First-principles data

1. AuSbSe (space group Pca21): r2SCAN+D4 formation energy from the elements -0.15 eV per atom
2. GdHfB4 (space group P6/mmm): DFT (r2SCAN) formation energy from the elements -0.82 eV per atom